BaCeMn₂O₆ (P4/mmm) | MACE-MPA-0 (machine-learned potential) | bulk modulus: 152 GPa
ZrCrAs (Pnma), on the lattice of ZrCrP | MACE-MPA-0 (machine-learned potential) | bulk modulus: 225 GPa
Zr₄Ni (I4/mmm) | SevenNet-0 (machine-learned potential) | bulk modulus: 103 GPa
Ga6Al2P5Sb3 (R3m) | PET-OMAD-S (machine-learned potential) | bulk modulus: 65 GPa
Ca₂HFBr₂ (P4̄m2) | PET-MAD-S 1.6 (machine-learned potential) (remark: doubtful: it relaxed to a cell whose proportions differ from the given one's by over 8%) | bulk modulus: 30 GPa
La₆CoSn₂ (P6̄2m) | PET-OMat-S (machine-learned potential) | bulk modulus: 41 GPa
CoGe₂ (I4/mcm) | r2SCAN | bulk modulus: 151 GPa
MgTa4InC2 (P-6m2) | PET-OMat-S (machine-learned potential) | bulk modulus: 140 GPa